With r2SCAN with a full core hole, we obtain for the mean spectrum of 8 random O atoms in InGaZnO₄ in the amorphous state (sample 7, generated by quenching, no defect introduced, smeared by 1 eV, energy axis anchored to the peak position measured for ZnO) (remark: such values missed their lab check; a learned potential made the glass) an onset of the O K-edge absorption (where the cross-section reaches 0.25 Mb) of 532.13 eV, a centroid of the O K-edge absorption (over 528 to 548 eV) of 538.67 eV and a peak energy of the O K-edge absorption (the only peak) of 535.5 eV.